First-principles data

Q: What does r2SCAN+rVV10 give for B3 magnesium sulphide?
A: The ρ_calc is 2.08 g/cc and the cohesion energy is 4.09 eV atom⁻¹.
When MgS (Fm-3m) is measured, the cohesive energy is 3.83 eV per atom (heats of formation). When MgS (cubic, Fm-3m) is measured, the density is 2.68 g/cm³ (theoretical density).